1. Sn2GeSi (P3m1), +1.5% biaxial strain in the (11-20) plane: r²SCAN calculated band gap E_g 0.00 eV